HSE06 gives Li2FeP4O12 in C2 (element: Li) a mean binding energy of the Li of 5.01 eV, a mean voltage for removing all the Li of 5.01 V, a swelling with the Li, against the emptied crystal of 5.5 %, an energy above rivals with all the Li removed of 134 meV per atom and a calculated band gap with all the Li removed of 2.45 eV.